DFT results

PBEsol run on Al5CrV3 in Imm2, #44 finished: magnetic moment = 0.1 Bohr magnetons per atom
PBEsol run on Na3TaTe4 in R3m, #160 finished: hole eff. mass (directional harmonic avg.) = 0.399 mₑ
HSE06 run on LaS6Y3 in P21/m, #11 finished: calculated minimum vertical band gap = 1.892 eV
HSE06 run on Pt4S3Se5, Sb_{Pt} (site 3 of 4) in a sheet, 1/12 substitution finished: calculated largest eigenvalue gap in the neighborhood of the Fermi level = 1.649 eV, calculated occupied-unoccupied gap = 0.000 eV
optB88-vdW run on L12 InPt3 in Pm-3m, #221, W_{In}, 1/8 substitution (remark: doubtful: it includes the strain energy of another functional's geometry) finished: substitution energy = -0.5 eV
r2SCAN+rVV10 run on scheelite-type BaWO4 in I41/a, Bi substituting for W, 1 in 4 finished: cell spin magnetic moment = 1 μB, largest atomic spin magnetic moment = 0.260 μB
AM05 run on Co2Lu2Mg3Y2 in P2/m, #10 finished: calculated E_gap = 0.0 eV
HSE06 run on Sr3BeN2O in P4/mmm, (110) surface, 5.3 Å film finished: surface energy per unit area = 0.5 J m-2
HSE06 run on AlCuSTe in Cc, #9 finished: V/N = 23 A^3/atom
PET-OMat-S (machine-learned potential) run on CoFe2Ni5 in Cmmm, #65 finished: V/N = 11 A^3/atom
PBEsol run on Ba4ZnCdAs2Sb2 in Cm finished: V/N = 33 A^3/atom
r2SCAN run on Au2Pd6Zr in C2/m, #12, (100) facet, 4.2 Å thick film finished: surface energy per unit area = 1.7 J m-2
HSE06 run on Mg3Rh2Zn4 in C2/m, (100) surface, 12.5 Å film finished: calculated E_gap = 0.0 eV
PBEsol run on D022 VPt3 in I4/mmm, Sn substituting for V, 1 in 9 finished: substitution energy = 0.8 eV
optB86b-vdW run on AgPt2 in I41/amd, #141 finished: calculated E_gap = 0.0 eV
SCAN+rVV10 run on Ca3Pt4Si2 in C2/m, #12, neutral V_{Pt} (9-fold site), 27-atom cell, μ_i = μ_i(pure element) (remark: doubtful: it includes the strain energy of another functional's geometry) finished: formation enthalpy = 1.9 eV
PBEsol run on CaTi4O8 in R-3m finished: density of electronic states g(E) within roughly 0.4 eV on either side of the Fermi level = 0.527 states/eV per atom
HSE06 run on AlAsIn6P6 in P1, #1 finished: calculated largest eigenvalue gap in the neighborhood of the Fermi level = 1.502 eV, calculated occupied-unoccupied gap = 1.502 eV
r2SCAN run on MgV2O4 in P3m1, Sn substituting for V (site 6 of 6), 1 in 12 finished: unit-cell edge length a = 5.918 Å, unit cell dimension c = 14.93 Å, average distance from the impurity site to the 4 nearest atoms = 2.146 Å, volume change per atom = 2.088 %
r2SCAN run on Cu5Ru in Pm, #6 finished: bulk modulus B = 184 GPa
r2SCAN run on InAlAsSb in P3m1, neutral As-on-In antisite, 36-atom cell, from the pure elements finished: formation enthalpy = 1.9 eV
PBEsol run on cobalt phosphosulfide (CoPS) in Pmn21, #31, (010) facet, 13.1 Å thick film (remark: doubtful) finished: work function Φ = 5.1 eV
PBEsol+DMFT run on AgAl3Mn2 in P4/mmm, #123 finished: largest paramagnetic-state d-shell local moment at long times = 2.451 μB, maximum instantaneous local moment of a d shell = 2.894 μB
PET-OMat-S (machine-learned potential) run on Au2PdZn2 in R-3m, #166, (0001) facet, 9.5 Å thick film finished: surface energy per unit area = 0.9 J m-2
SevenNet-l3i5 (machine-learned potential) run on Y2LuAlO6 in R-3, neutral Y vacancy, 30-atom cell, from the pure elements finished: formation enthalpy = 11.3 eV
LDA run on NbVMn2 in P4/mmm, Mg substituting for Mn, 25% Mg finished: density of electronic states g(E) within roughly 0.4 eV on either side of the Fermi level = 0.840 states/eV per atom
r2SCAN run on Ag2MgSe4Sn in I-4, #82, Ga_{Sn}, 1/4 substitution finished: substitution energy = 0.1 eV
HSE06 run on Al3BaZn in I-4m2, #119, (100) facet, 13.4 Å thick film finished: calculated E_gap = 0.0 eV
HSE06 run on AlCoCu2 in C2/m, #12, (010) facet, 4.0 Å thick film finished: work function Φ = 4.3 eV
optB86b-vdW run on Hf2Rh2Au in P4/mbm, (100) surface, 11.0 Å film finished: work function Φ = 4.0 eV
HSE06 run on L10 IrTa, neutral H_{i}, 32-site supercell, μ_Ta at the Ta-rich limit (remark: doubtful: it includes the strain energy of another functional's geometry) finished: formation enthalpy = 0.1 eV
r2SCAN run on IrRh8 in I4/mmm, #139, neutral O_{i}, 27-site supercell finished: density of electronic states g(E) within roughly 0.4 eV on either side of the Fermi level = 1.212 states/eV per atom